Calculated properties

## LiNpRh2 [P4/mmm], 237Np Mössbauer spectrum
r²SCAN results
Np isomer shift relative to NpAl2: -38 mm/s

## ordered Rb0.5Li0.5NpTe2 [No. 63], neptunium-237 Mössbauer spectra
r2SCAN+rVV10 results
Np isomer shift relative to NpAl2: 25 mm/s

## NpBi2Rb3Se6 [No. 12], neptunium-237 Mössbauer spectra
r2SCAN+rVV10 results
Np isomer shift relative to NpAl2: 23 mm/s

## NpTl2Cl4F2 [No. 12], neptunium-237 Mössbauer spectra
r2SCAN+rVV10 results
Np isomer shift relative to NpAl2: -7 mm/s

## Cs2Mg3NpF12 [R-3m], 237Np Mössbauer spectrum
r²SCAN results
Np isomer shift relative to NpAl2: -5 mm/s

## Rb2KNpCl6 [P21/c], 237Np Mössbauer spectrum
r²SCAN results
Np isomer shift relative to NpAl2: 30 mm/s

## NpLiKBr5 [No. 15], neptunium-237 Mössbauer spectra
r²SCAN results
Np isomer shift relative to NpAl2: 29 mm/s

## NpInCsBr6 [No. 149], neptunium-237 Mössbauer spectra
r²SCAN results
Np isomer shift relative to NpAl2: 0.00 mm/s

## Al7Cu5Np [No. 44], neptunium-237 Mössbauer spectra
r²SCAN results
Np isomer shift relative to NpAl2: 11 mm/s

## NpCa2Na2O6 [No. 12], neptunium-237 Mössbauer spectra
r²SCAN results
Np isomer shift relative to NpAl2: -61 mm/s

## NpPb2S4 [No. 55], neptunium-237 Mössbauer spectra
r2SCAN+rVV10 results
Np isomer shift relative to NpAl2: -3 mm/s

## NpOCl2 [Immm], 237Np Mössbauer spectrum
r2SCAN+rVV10 results
Np isomer shift relative to NpAl2: -2 mm/s